Calculated properties

PW91 gives tetragonal TiVC₂ [P4/mmm] a V/N of 9.6 Å3/atom.